DFT results

| crystal | symmetry | case | method | remark | ²⁹Si isotropic hf coupling (Axx + Ayy + Azz)/3 [MHz] | axial component b of the ²⁹Si hyperfine tensor (A∥ = a + 2b) [MHz] |
|---|---|---|---|---|---|---|
| quartz (SiO₂) | P3₂21, #154 | magnesium substitutional on silicon (Mg_Si), charge -1, spin 1/2, about C1 symmetry, nucleus: Si with 4 O at 1.56 to 1.64 Å, 3.65 Å from the atom with the most spin | HSE | HSE06, which gave the structure, may spread the hole too far; the isotropic part lacks core polarization | 0.87 | -0.26 |
| 4H-SiC | P6₃mc, #186 | manganese substitutional on silicon (Mn_Si), 4H polytype, charge 0, spin 3/2, on the hexagonal site of Si, about C3v symmetry, nucleus: Si with 4 C at 1.87 to 1.89 Å, 3.12 Å from the atom with the most spin, mean of 3 alike | PBEsol on HSE06 geometries | may be spin-contaminated; the isotropic part lacks core polarization | -15.4 | -1.07 |
| β-Si₃N₄ | P6₃/m, #176 | carbon-aluminum pair (C_N–Al_Si), charge +1, spin 1/2, on the N site with 3 Si at a mean 1.73 Å, about C1 symmetry, nucleus: Si with 3 N at 1.71 to 1.73 Å and 1 C at 1.93 Å, 1.93 Å from the atom with the most spin, the higher in isotropic coupling's size of 2 such | DD-PBE0 on HSE06 geometries | the isotropic part lacks core polarization | 21.1 | -1.87 |
| diamond cubic Si | Fd-3m | Zn on Si's site next to interstitial O, charge -1, spin 1/2, about Cs symmetry, nucleus: Si with 4 Si at 2.36 to 2.37 Å, 3.87 Å from the atom with the most spin, mean of 2 alike | DD-PBE0 on HSE06 geometries | the isotropic part lacks core polarization | -20.4 | -3.37 |
| sinoite (Si₂N₂O) | - | vacancy-nitrogen pair (v_O–N_O), charge 0, spin 1/2, about Cs symmetry, nucleus: Si with 1 O at 1.62 Å and 3 N at 1.72 to 1.73 Å, 3.85 Å from the atom with the most spin, mean of 2 alike | PBEsol on HSE06 geometries | the isotropic part lacks core polarization | 1.69 | -0.32 |